crystal, space group, method, remark, highest optical phonon frequency at Γ [cm^-1]
NaYCl4, P-1, r2SCAN+rVV10, without LO-TO splitting, 290